{"compound": "c-silicon", "system": "germanium-iron pair (Ge_Si–Fe_i), charge +1, spin 3/2, about Cs symmetry, nucleus: Ge with 4 Si at 2.39 to 2.43 Å and 1 Fe at 2.83 Å, part of the defect, 2.83 Å from the atom with the most spin", "method": "PBEsol on HSE06 geometries", "spin-up minus spin-down electron count in the atom's Voronoi cell [electrons]": -0.003}